Computed values

formula, space group, case, functional, result, experiment
BaCo₄O₈, R-3, -, r2SCAN+U, density 5.34 g/cm³; energy above competing phases 133 meV/atom, -
Hf₂TaB₄N, P6₃/mmc, -, DFT-r2SCAN, density 12.34 g/cm³; energy above competing phases 41 meV/atom; cohesive energy 7.43 eV/atom; states at Fermi level 0.11 per eV per atom, -
Be₄CrF₁₁, Pmna, -, r2SCAN+U+rVV10, density 1.85 g/cm³; energy above competing phases 45 meV/atom, -
Hf₃BN, P2₁/m, -, DFT-r2SCAN, density 12.90 g/cm³; energy above competing phases -9 meV/atom; states at Fermi level 0.48 per eV per atom, -
Ti₆RhIr, Pm-3, -, DFT-PBE, density 7.65 g/cm³; energy above competing phases 27 meV/atom; cohesive energy 6.09 eV/atom; states at Fermi level 1.59 per eV per atom, -
PrOs₂Si₂, I4/mmm, -, DFT-r2SCAN, density 10.92 g/cm³; energy above competing phases -94 meV/atom; states at Fermi level 0.45 per eV per atom, -
Hf3Fe4Si4, Immm, -, DFT-PBE, density 9.28 g/cm³; energy above competing phases 49 meV/atom; cohesive energy 5.86 eV/atom; states at Fermi level 0.75 per eV per atom, -
Nd(OH)₃·H₂O, Pnma, -, DFT-PBEsol, density 3.94 g/cm³, -
Ni₄GeSi, Pmc2₁, -, DFT-r2SCAN, density 8.35 g/cm³; energy above competing phases 5 meV/atom; cohesive energy 4.92 eV/atom; states at Fermi level 0.48 per eV per atom, -
CaNbO₃, Pnma, -, DFT-r2SCAN, density 4.92 g/cm³; energy above competing phases 62 meV/atom; cohesive energy 6.47 eV/atom; states at Fermi level 0.33 per eV per atom, -
SrBi₂S₄, Pnma, -, r2SCAN+rVV10, density 5.85 g/cm³; energy above competing phases 1 meV/atom; cohesive energy 3.81 eV/atom, -
CaFeCo₂B₂, Cmmm, -, DFT-r2SCAN, density 5.89 g/cm³; energy above competing phases 134 meV/atom; cohesive energy 4.93 eV/atom; states at Fermi level 0.37 per eV per atom, -
Cs2CdPdF6, I4/mmm, -, DFT-r2SCAN, density 5.33 g/cm³; energy above competing phases 34 meV/atom; cohesive energy 3.57 eV/atom, -
kesterite Cu₂ZnSnSe₄, -, -, DFT-r2SCAN, density 5.63 g/cm³; energy above competing phases 6 meV/atom; cohesive energy 3.30 eV/atom, density 5.67 g/cm³
V₂O₂BrCl, R3, -, DFT-PBE, density 3.60 g/cm³; energy above competing phases 151 meV/atom; cohesive energy 4.91 eV/atom, -
Mn₂F₇, P2₁, -, r2SCAN+U, density 3.82 g/cm³; energy above competing phases 17 meV/atom, -
LuCoBeSi, Cmcm, -, DFT-r2SCAN, density 7.90 g/cm³; cohesive energy 4.81 eV/atom; states at Fermi level 0.369 per eV per atom, -
Tl₇Sb₆S₁₃, R-3, -, r2SCAN+rVV10, density 6.40 g/cm³; energy above competing phases 33 meV/atom; cohesive energy 3.20 eV/atom; states at Fermi level 0.31 per eV per atom, -
B2 CoAl, -, -, DFT-r2SCAN, density 6.28 g/cm³; states at Fermi level 0.20 per eV per atom, "density 6.04 g/cm³ (cubic, theoretical density)"
ZrO(CN₂), Imm2, -, rev-vdW-DF2, density 3.09 g/cm³; energy above competing phases 320 meV/atom, -
Ru₂Rh, P6₃/mmc, -, DFT-r2SCAN, density 12.44 g/cm³; energy above competing phases 2 meV/atom; cohesive energy 6.01 eV/atom; states at Fermi level 0.89 per eV per atom, -
K₃Y(BO₃)₂, Pnnm, -, DFT-r2SCAN, density 3.05 g/cm³; energy above competing phases -44 meV/atom; cohesive energy 5.71 eV/atom, -
SrGaSn, P6₃/mmc, -, DFT-r2SCAN, density 5.38 g/cm³; energy above competing phases -23 meV/atom; cohesive energy 3.27 eV/atom; states at Fermi level 0.17 per eV per atom, -
Ba₂BiNbO₆, R3, no spin, DFT-PBE, density 6.90 g/cm³; cohesive energy 5.67 eV/atom, -